According to harmonic transition-state theory on optB88-vdW//rev-vdW-DF2, the formation of Rh(CO)2* and CH2CHCH2* from Rh(CH2CHCH2)(CO)2* on rhodium (111) precovered with NH at an areal density of 6.0 × 10¹⁴ cm⁻² (slab area 1.01 × 10⁻¹⁴ cm² per cell) (remark: the same calculation in rev-vdW-DF2 missed its lab check on clean surfaces' barriers; the layer rearranges into a higher form than its reference, and a lower one may exist; the barrier may be too high, as the path starts above the reactants' lowest state; DFT didn't follow the whole path; may be too fast, as any rise to the separated fragments isn't counted) has a log10 of the forward rate constant in s⁻¹ (200 °C) of -1.6, a log10 of the forward rate constant in s⁻¹ (300 °C) of 0.8 and a log10 of the forward rate constant in s⁻¹ (400 °C) of 2.5. At the r2SCAN+rVV10 with HSE06 band edges level, a Bi_Ge center in ordered GeSe0.75S0.25 (P-1) (ordered alloy, Wyckoff site 2i with 1 S and 2 Se neighbors at an average distance of 2.53 Å, chemical potentials of the pure elements) (remark: not checked against measurements) shows a formation energy with Fermi level in mid gap of 0.21 eV and a most stable charge with Fermi level in mid gap of 1 e. At the PBE0-D3(BJ)/SMD//B3LYP-D4 with no outer waters level, the aqueous conversion of [Ba(C4H4O6)(H2O)6] (distorted tricapped trigonal prismatic, singlet, ligand bound by 2 alcohol OH and 1 carboxyl O, protonated at coordinated alcohol O ×2) to [Ba(C4H4O6)(H2O)7] (bicapped square antiprismatic, singlet, ligand bound by 2 alcohol OH and 1 carboxyl O, protonated at coordinated alcohol O ×2) (balanced by liquid water; ligand, in any protonation state: L-tartrate) (remark: not checked against measurements) shows a standard Gibbs energy change at 25 °C of 19.6 kJ/mol. According to ωB97M-V//r2SCAN+rVV10, the etch step (*Ge)3GeF + Cl2(g) → (*Ge)2GeClF + *GeCl (Cl2 breaking the Ge-Ge back bond) on Ge(111) covered by 1 ML F (one per top Ge atom) (periodic surface cell, 1.25 nm² in area) (remark: not checked against measurements) has a reaction energy (from the separated reactants to the product, at the best site found) of -0.43 eV. At the TASK on r2SCAN+rVV10 geometries level, a shorted capacitor of polar (Pca21) Hf0.5Zr0.5O2 (111) between Rh(111) electrodes (6 cation planes thick, ordered alloy, fcc Rh strained to fit the film, abrupt single-domain model, polarization counted from cubic fluorite, with 1 O added for each outermost cation at its top interface, polarized away from the top interface) (remark: the same calculation in HSE06 missed its lab check) shows an electron barrier (interface that the polarization points away from) of 3.35 eV, an electron barrier (interface that the polarization points toward) of 2.56 eV, a hole barrier (interface that the polarization points away from) of 1.90 eV and a hole barrier (interface that the polarization points toward) of 2.69 eV. According to r2SCAN+rVV10, the reaction Zn(C2H5)2(g) → ZnC2H5* + C2H5* (dissociative adsorption) at two atoms of one trimer (bare As and bare As) on clean GaAs(111)B(2×2) slab (slab model with a 1.66 nm² lateral cell) has a Zn-As distance at the transition state (a bond that the reaction forms) of 3.15 Å, a C-As distance at the transition state (a bond that the reaction forms) of 2.35 Å, a Zn-C distance at the transition state (a bond that the reaction breaks) of 2.25 Å and a lower bound on the transition state's imaginary frequency of 146 cm-1. According to optB88-vdW//rev-vdW-DF2, the reaction Co(iPr-dad)2* → Co(iPr-dad)* + iPr-dad* on Si-terminated CoSi2(111) precovered with 5.4 Cl per nm² (1.49 nm² cell, iPr-dad: 1,4-diisopropyl-1,4-diazabutadiene) (remark: the same calculation in rev-vdW-DF2 missed its lab check on clean surfaces' barriers; DFT didn't follow the whole path; it binds differently on the clean surface) has an energy of the transition state less that on the clean surface, both relative to the gas of 0.47 eV. At the ωB97M-V/C-PCM//B3LYP-D4 level, NH2O⁻ attack in aqueous solution that breaks the Si–Si bond of SiF-Si at a (111)-type corner of a ten-atom silicon cage passivated with hydrogen (1 M etchant, 3 more waters treated explicitly, associative channel, distinct from the lowest-lying path found) (remark: this method missed its lab check; rough, as a constrained structure stands in for a saddle) shows a Gibbs energy barrier at 25 °C (largest rise from the reactants or any minimum reached first) of 53.7 kJ/mol. At the r²SCAN level, a Ga_Ge-V_O pair in rutile germanium oxide (P42/mnm) (in the q = -1 charge state) (remark: such values missed their lab check) shows an initial-state O 1s binding-energy shift from the perfect crystal (mean over 4 atoms 2.1 Å from the defect's centre) of -0.56 eV, an initial-state Ge 2p binding-energy shift from the perfect crystal (mean over 2 atoms 2.5 Å from the defect's centre) of -0.49 eV, an initial-state O 1s binding-energy shift from the perfect crystal (one atom 2.9 Å from the defect's centre) of -0.50 eV, an initial-state Ge 2p binding-energy shift from the perfect crystal (mean over 2 atoms 3.0 Å from the defect's centre) of -0.40 eV, an initial-state O 1s binding-energy shift from the perfect crystal (one atom 3.0 Å from the defect's centre) of -0.37 eV and an initial-state O 1s binding-energy shift from the perfect crystal (mean over 4 atoms 3.3 Å from the defect's centre) of -0.26 eV. At the r2SCAN with half a core hole level, an O atom (neighbours Ga at 1.92 Å (which has 4 O), Ga at 1.99 Å (5 O), In at 2.29 Å (5 O), In at 2.49 Å (5 O); 2.53 Å from the defect) at an O vacancy (charge +2; the missing O was bonded to 2 In and 2 Ga; nearest metals Ga at 2.1 Å, In at 2.3 Å, Ga at 2.4 Å, In at 2.7 Å and Ga at 3.3 Å) in amorphous 2:3:1 indium-gallium-zinc oxide (broadening of 1 eV, energy axis shifted so the ZnO peak matches experiment) (remark: not checked against measurements; a learned potential made the glass) shows a peak cross-section of the O K-edge absorption (1st of 2 peaks) of 1.57 Mb and a peak cross-section of the O K-edge absorption (2nd of 2 peaks) of 0.88 Mb. At the GGA-PBEsol level, a single Pd atom adsorbed at a close-packed step of Ir(100) (remark: the same calculation in r2SCAN+rVV10 missed its lab check on metal adatoms) shows an adsorption energy at the step's foot, from the free atom (negative if bound) of -4.998 eV. At the r2SCAN with HSE06 band edges level, a Mn_i center in hexagonal lanthanum(III) oxide (remark: a lower state may be missing; less sure for a partly filled d or f shell; r2SCAN misplaces the host's 4f levels; the host's gap may be too narrow) shows a transition level above valence band (-1/-2) of 4.71 eV, a transition level below conduction band (-1/-2) of 0.57 eV, a transition level above valence band (-2/-4) of 4.89 eV and a transition level below conduction band (-2/-4) of 0.39 eV. At the transition-state theory with Eckart tunneling on PW6B95-D3(BJ)//ωB97X-D3(BJ) level, the gas-phase oxygen transfer Ir(Me-amd)(CO)2 + N2O → IrO(Me-amd)(CO)2 + N2 (Me-amd: N,N'-dimethylacetamidinate) (remark: the same calculation in ωB97M-V missed its lab check on rates; spin-contaminated; a far lower saddle may exist) shows a log10 of the rate constant in cm³ molecule⁻¹ s⁻¹ (100 °C, high-pressure limit) of -37.6, a log10 of the rate constant in cm³ molecule⁻¹ s⁻¹ (200 °C, high-pressure limit) of -32.5, a log10 of the rate constant in cm³ molecule⁻¹ s⁻¹ (300 °C, high-pressure limit) of -29.2 and a log10 of the rate constant in cm³ molecule⁻¹ s⁻¹ (400 °C, high-pressure limit) of -26.8. According to DD-r2SCAN, a P_O center in beta-gallia (oxygen site having 3 gallium neighbours, mean distance 1.91 Å, excess of spin-up over spin-down worth 0 μB at charge +3 and 1 μB at charge +2, charge +3 relaxed to a metastable form) (remark: it has rearranged away from the named sites; a lower electronic state was found; one charge is never the lowest (negative U); other motions may carry the capture; one vibration describes it poorly; the host also self-traps holes; from an extrapolated curve; such barriers missed their lab check, and real ones can be far lower) has a Marcus capture barrier (hole capture at charge +2) of 0.12 eV. According to HSE06, interstitial H in rutile TiO2 (P42/mnm) (net spin 0 μB at charge +1 and 1 μB at charge 0) (remark: depends on the cell's size; the host also self-traps holes; such barriers missed their lab check, and real ones can be far lower) has a classical capture barrier from the configuration-coordinate curves (hole capture at charge 0) of 1.67 eV. According to binary-encounter-Bethe (BEB) theory on Hartree-Fock orbitals with an ωB97M-V threshold, gaseous GaH(OMe) (name: hydrido(methoxo)gallium) (remark: this method missed its lab check) has a peak total electron-impact ionization cross section of 7.79 Å². At the ωB97X-D3(BJ) level, the transition state of the gas-phase ligand exchange Ni(CH2CHCH2)Cp + SiCl4 → NiCpCl + SiCl3CH2CHCH2 (on the singlet potential energy surface) shows a magnitude of the imaginary frequency of 107 cm-1, a Ni-Si distance (additional bond between the two reactants) of 2.32 Å, a Ni-Si Mayer bond order (additional bond between the two reactants) of 0.48 and a total Hirshfeld charge on the first reactant's atoms of 0.28 e. According to PBEsol ΔSCF on r2SCAN+rVV10 geometries, a C atom (bonded to 2 C and O) of intact adsorbed hexafluoroacetylacetone (enol) on amorphous HfO2 surface with F at an areal density of 6.7 atoms/nm² (θ = 0.84 nm⁻²) (remark: not checked against measurements; one small patch, and a learned potential made the glass; the surface is metastable, as it has a lower form; a bond of the surface opens) has a core-level C 1s binding-energy shift (relative to C bonded to O and 2 C in gaseous Hhfac, 1.23, 1.43 and 1.54 Å from its heavy neighbours) of -1.66 eV. At the HSE06 level, a Cu_Si center in 3C-carborundum (total spin moment of 3 μB in the 0 charge state and 2 μB in the -1 charge state) (remark: the spin is unsure; such values missed their lab check) shows a relaxation energy (charge 0, from the geometry of charge -1) of 0.26 eV, a Huang Rhys factor (charge 0, from the geometry of charge -1) of 4.7, an effective phonon energy (charge 0, along the 0/-1 configuration coordinate) of 46 meV, a relaxation energy (charge -1, from the geometry of charge 0) of 0.26 eV, a Huang Rhys factor (charge -1, from the geometry of charge 0) of 4.5 and an effective phonon energy (charge -1, along the 0/-1 configuration coordinate) of 47 meV. At the PBE0-D3(BJ) on r2SCAN+rVV10 geometries level, the reaction Y-O + NH3 → Y-NH2 + H-O of one molecule with one Y-O bond in amorphous Y2O3 (at one 2.44 Å bond picked as typical, with the attacked Y bonded to 6 O, and the leaving O to 4 Y at angles of 100°, 106° and 142° to the bond) (remark: a learned potential made the glass; the attacked bond doesn't fully break) shows a theoretical gap of the cell at Γ (at the transition state) of 5.84 eV and a theoretical gap of the cell at Γ (in the product) of 5.48 eV. At the r2SCAN+rVV10 level, antipolar orthorhombic (Pbca) Hf0.5Zr0.5O2 co-doped with 3.12 cat.% Mg and 3.12 cat.% W (0 GPa, Hf15Zr15MgWO64 quasirandom supercell, single configuration) shows an effective coordination number of W of 6.6, a mean bond length of W of 1.982 Å, an effective coordination number of O of 3.4 and a mean bond length of O of 2.129 Å. According to HISS, an O vacancy with added 2 H near the interface of amorphous SiO2 on amorphous InGaZnO4 (3.1 Å into the amorphous InGaZnO4 from interface 2) (remark: one site in one model; a lower structure may be missing; not checked against measurements) has a binding energy (positive if bound) relative to 2 free H atoms (charge +2 before and after) of 5.73 eV. At the r2SCAN+rVV10 level, the ligand transfer F* + HI → I* + HF, which hands I to a top Ga atom (originally bonded to 5 F) on GaF3(01-12) at its fivefold site (periodic surface cell, 2.01 nm² in area) (remark: the product has a lower form) shows a length of the new I-Ga bond in the product of 2.49 Å. At the r2SCAN+rVV10 level, a bilayer of MoSSe (Se-Mo-S from the bottom) on MoSSe (S-Mo-Se from the bottom) sliding from AbA BcB to AbA CaC stacking (at +2% biaxial strain, sites lettered from the bottom, anions in capitals) (remark: not checked against measurements) shows an energy of a shear domain wall (Frenkel-Kontorova model) of 0.823 eV/nm, an energy of a tensile domain wall (Frenkel-Kontorova model) of 1.340 eV/nm and a width of a tensile domain wall (Frenkel-Kontorova model) of 6.47 nm.